Crystal	Case	Functional	Remark	Result
α-cristobalite SiO2(101) with 4.9 Si-H per nm²	bis(cyclopentadienyl)ruthenium adsorbed, 1.63 nm² cell, gas at 10 Pa	transition-state theory on ωB97M-V//r2SCAN+rVV10	not checked against measurements	log10 of the equilibrium fractional coverage by the intact molecule, ignoring reactions (250 °C) -7.8
clean tungsten (110) surface	reaction Mo(NMe2)4 → Mo(NMe2)3* + NMe2* (Mo(NMe2)4 = tetrakis(dimethylamido)molybdenum) at a full inhibitor layer of aniline (bound by aniline → C6H6N* + ½ H2; 2.7 per nm²), less one molecule per cell,, 1.48 nm² cell, gas at 10 Pa	transition-state theory on rev-vdW-DF2//r2SCAN+rVV10	not checked against measurements; a higher saddle may lie on the way; its electronic state is in doubt; with estimated vibrations	log10 of the rate constant of the reaction from the adsorbed state in s⁻¹ (250 °C) -5.3
TiN (100), bare	reaction SiMe2(C2H4CF3)(NMe2) → SiMe2(C2H4CF3)* + NMe2* (SiMe2(C2H4CF3)(NMe2) = (dimethylamino)dimethyl(3,3,3-trifluoropropyl)silane), 1.16 nm² cell	r2SCAN+rVV10	-	Bader charge of the reacting Ti atom at the transition state 1.91 e; Bader charge of the reacting Si atom at the transition state 2.90 e
disordered RuO₂ layer on Ru(0001), with 3.8 OH per nm² (a model of ruthenium's native oxide)	tetrakis(dimethylamido)titanium adsorbed, 1.57 nm² cell	RPBE//r2SCAN+rVV10	not checked against measurements; includes a change of the surface's moments; includes a rearrangement of the surface; its electronic state is in doubt; one patch of a glass that a learned potential made	molecular adsorption energy (negative if bound) 0.04 eV
Si(100)-(2×1), with one NH2 and one H on each dimer, and every NH2 on the same side of the row	reaction Si-H* + Hf(NEtMe)4 → Si-Hf(NEtMe)3* + HNEtMe (Hf(NEtMe)4 = tetrakis(ethylmethylamido)hafnium), 1.18 nm² cell, gas at 10 Pa	transition-state theory on r2SCAN+rVV10	this method missed its lab check on sticking probabilities; a lower path may exist; crowded by its periodic images; with estimated vibrations	log10 of the net rate per site in s⁻¹, ignoring competing reactions (150 °C) -6.6; log10 of the net rate per site in s⁻¹, ignoring competing reactions (250 °C) -6.4; log10 of the net rate per site in s⁻¹, ignoring competing reactions (350 °C) -6.2; log10 of the net rate per site in s⁻¹, ignoring competing reactions (450 °C) -6.0
β-Si₃N₄(0001) functionalized with Si-H (6.0 nm⁻²) and NH (6.0 nm⁻²)	reaction Si-H* + MoF6 → Si-F* + MoHF5, 1.50 nm² cell, gas at 10 Pa	transition-state theory on r2SCAN+rVV10	this method missed its lab check on sticking probabilities	log10 of the reverse rate constant in s⁻¹ (250 °C) 1.7; log10 of the reaction probability per collision (250 °C) -7.9
amorphous Ta₂O₅ at an OH density of 4.7 nm⁻², with the O-Ru(C₅H₅)* product of RuCp2 + O-H* → O-Ru(C₅H₅)* + CpH	reaction Ru(C5H5)* + H2 → RuH* + CpH, 1.27 nm² cell	optB88-vdW//r2SCAN+rVV10	not checked against measurements; one patch of a glass that a learned potential made; the reference surface relaxed to a lower form; the slab has a lower form	reaction energy (from the separated reactants to the separated products) 2.58 eV
clean molybdenum (110) surface	Si(NCO)4 adsorbed on a full inhibitor layer of butanethiol (bound by BuSH → C4H9S* + ½ H2; 5.9 per nm²), less one molecule per cell,, 1.54 nm² cell, gas at 10 Pa	transition-state theory on r2SCAN+rVV10	not checked against measurements; with estimated vibrations	log10 of the equilibrium fractional coverage by the intact molecule, ignoring reactions (250 °C) -9.9
(0001) surface of wurtzite CoO bearing 5.7 bridging OH groups per square nanometre, representing cobalt native oxide	reaction MoO2Br2 → MoO2Br* + Br* (with one of the surface's O pulled off it and onto the Mo in the product's settled form), 1.40 nm² cell	r2SCAN+rVV10	an unconfirmed saddle	Mo-O distance at the transition state (a bond that the reaction forms) 1.91 Å; Br-Co distance at the transition state (a bond that the reaction forms) 2.68 Å; Mo-Br distance at the transition state (a bond that the reaction breaks) 2.86 Å; lower bound on the transition state's imaginary frequency 16 cm-1
amorphous Al₂O₃ surface bearing 7.2 OH groups per nm²	(cyclopentadienyl)indium adsorbed on a full inhibitor layer of (dimethylamino)trimethylsilane (bound by SiMe3(NMe2) + H* → SiC3H9* + C2H7N; 2.7 per nm²), less one molecule per cell,, 1.11 nm² cell	HSE06-D3(BJ)//r2SCAN+rVV10	not checked against measurements; one patch of a glass that a learned potential made; the slab has a lower form	molecular adsorption energy (negative if bound) -0.99 eV
clean platinum (111) surface	reaction Hf(NMe2)4 → C8H23HfN4* + H* (by C-H scission; Hf(NMe2)4 = tetrakis(dimethylamido)hafnium) at a full inhibitor layer of pyridine (bound by pyridine → C5H4N* + ½ H2; 4.2 per nm²), 1.67 nm² cell, gas at 10 Pa	transition-state theory on optB88-vdW//r2SCAN+rVV10	not checked against measurements; a product has no bond to the surface, and might desorb; assumes that the H is carried off; no saddle was found; the inhibitors move aside, over an unknown barrier; the products lie above the transition state; with estimated vibrations	log10 of the net rate per site in s⁻¹, ignoring competing reactions (150 °C) -13.0; log10 of the net rate per site in s⁻¹, ignoring competing reactions (250 °C) -11.5; log10 of the net rate per site in s⁻¹, ignoring competing reactions (350 °C) -10.4
bare CoSi₂(111) slab with a Si-Co-Si top trilayer	reaction MoO2Cl2 → MoO2Cl* + Cl* at a full inhibitor layer of (dimethylamino)trimethylsilane (bound by SiMe3(NMe2) → SiC5H14N* + H*; 2.7 per nm²), less one molecule per cell,, 1.10 nm² cell	optB88-vdW//r2SCAN+rVV10	not checked against measurements; from a constrained structure, not a true saddle	transition-state energy (relative to the separated reactants) -2.42 eV; shift of the transition-state energy by the inhibitor (inhibited less uninhibited surface, each at its best site) 0.03 eV
bare Ru(0001) versus 4H-SiC(0001), with one H on each top Si atom	initial uptake of tricarbonyl(trimethylenemethane)ruthenium with no inhibitor, precursor at 10 Pa	transition-state theory on rev-vdW-DF2//r2SCAN+rVV10 (no better than guessing on published processes)	this method missed its lab check on sticking probabilities; first steps on ideal surfaces, not a film's selectivity; this approach missed its lab check on selectivity; uptake on Ru(0001) may be too high	log10 of the uptake rate on Ru(0001) over that on H-terminated SiC (150 °C) 22.7; log10 of the uptake rate on Ru(0001) over that on H-terminated SiC (250 °C) 18.9; log10 of the uptake rate on Ru(0001) over that on H-terminated SiC (350 °C) 16.2
Si0.5Ge0.5(100)-(2×1), with one H on each dimer atom	reaction MoOCl4 → MoCl4* + O*, 1.22 nm² cell, gas at 10 Pa	transition-state theory on rev-vdW-DF2//r2SCAN+rVV10	this method missed its lab check on sticking probabilities; a higher saddle may lie on the way; an electron probably moves on adsorption; one random arrangement of the alloy; other bonds change too; with estimated vibrations	Arrhenius activation energy of the reaction from the adsorbed state (250 °C) 1.03 eV; log10 of the rate constant of the reaction from the adsorbed state in s⁻¹ (250 °C) 3.5; log10 of the forward rate per site in s⁻¹, ignoring the reverse reaction (250 °C) -1.9
amorphous HfO2 with 6.7 F per nm²	reaction Mo(CO)6 → Mo(CO)5* + CO, 1.19 nm² cell	HSE06-D3(BJ)//r2SCAN+rVV10	r2SCAN+rVV10 missed its lab check on barriers; includes a rearrangement of the surface; one patch of a glass that a learned potential made; the slab has a lower form	activation barrier (from the adsorbed state) 1.46 eV
NiAl (110), bare	reaction Hf(MeCp)2Me(OMe) → C14H19HfO* + H* (by C-H scission; Hf(MeCp)2Me(OMe) = methoxo(methyl)bis(methylcyclopentadienyl)hafnium), 0.92 nm² cell	optB88-vdW//r2SCAN+rVV10	r2SCAN+rVV10 missed its lab check on barriers	activation barrier (from the adsorbed state) 1.18 eV; transition-state energy (relative to the separated reactants) -0.11 eV
clean copper (111) surface	RuO4 adsorbed on a full inhibitor layer of isopropanol (bound by iPrOH → C3H7O* + ½ H2; 3.4 per nm²), less one molecule per cell,, 1.48 nm² cell, gas at 10 Pa	transition-state theory on r2SCAN+rVV10	not checked against measurements; the inhibitors move aside, over an unknown barrier; with estimated vibrations	log10 of the equilibrium fractional coverage by the intact molecule, ignoring reactions (250 °C) 0.0
Ge(100)-2×1:H, with a single H on every dimer atom	reaction AsH3 → AsH2* + H*, 1.28 nm² cell, gas at 10 Pa	transition-state theory on rev-vdW-DF2//r2SCAN+rVV10	this method missed its lab check on sticking probabilities; the product can fall back, so it assumes a further step that takes 1 s; with estimated vibrations	log10 of the net rate per site in s⁻¹, ignoring competing reactions (150 °C) -18.2; log10 of the net rate per site in s⁻¹, ignoring competing reactions (250 °C) -16.0; log10 of the net rate per site in s⁻¹, ignoring competing reactions (350 °C) -15.5; log10 of the net rate per site in s⁻¹, ignoring competing reactions (450 °C) -15.0
amorphous MoO₃ with 4.1 OH/nm² (model of the native oxide on Mo)	reaction Ru(EtCp)2 → C14H17Ru* + H* (by C-H scission; Ru(EtCp)2 = bis(ethylcyclopentadienyl)ruthenium) at a full inhibitor layer of bis(dimethylamino)dimethylsilane (bound by SiMe2(NMe2)2 + H* → SiC4H12N* + C2H7N; 2.0 per nm²), less one molecule per cell,, 1.46 nm² cell, gas at 10 Pa	transition-state theory on optB88-vdW//r2SCAN+rVV10	not checked against measurements; from a constrained structure, not a true saddle; one patch of a glass that a learned potential made; with estimated vibrations	log10 of the reverse rate constant in s⁻¹ (250 °C) 6.1
clean distorted cubic-phase TaN(100)	reaction MoCl5 → MoCl4* + Cl* at a full inhibitor layer of pyridine (bound by pyridine → C5H4N* + ½ H2; 5.2 per nm²), less one molecule per cell,, 1.54 nm² cell, gas at 10 Pa	transition-state theory on rev-vdW-DF2//r2SCAN+rVV10	not checked against measurements; each molecule is taken to wait as the bound ion; from a constrained structure, not a true saddle; the ideal slab's distortion is peculiar to this cell; the top may be a constrained point on the way into the layer; with estimated vibrations	log10 of the reverse rate constant in s⁻¹ (400 °C) 10.6
Cu2O(100) with 5.6 bridging OH per nm² (a model of copper's native oxide), carrying the product of CoCp(CO)2 → C7H4CoO2* + H* (by C-H scission)	H2 adsorbed, 1.43 nm² cell, gas at 10 Pa	transition-state theory on HSE06-D3(BJ)//r2SCAN+rVV10	not checked against measurements; the precursor's own reaction is doubtful	log10 of the equilibrium fractional coverage by the intact molecule, ignoring reactions (250 °C) -7.6
bare Ru(0001)	reaction Si(OH)(OtBu)3 → C12H27O4Si* + H* (by O-H scission; Si(OH)(OtBu)3 = tris(tert-butoxy)(hydroxy)silane) at a full inhibitor layer of aniline (bound by aniline → C6H6N* + ½ H2; 1.9 per nm²), less one molecule per cell,, 1.57 nm² cell, gas at 10 Pa	transition-state theory on r2SCAN+rVV10	not checked against measurements; an unconfirmed saddle; with estimated vibrations	Arrhenius activation energy of the reaction from the adsorbed state (250 °C) 0.06 eV; log10 of the prefactor of the reaction from the adsorbed state in s⁻¹ (250 °C) 13.1; log10 of the rate constant of the reaction from the adsorbed state in s⁻¹ (250 °C) 12.5; log10 of the reaction probability per collision (250 °C) 0.0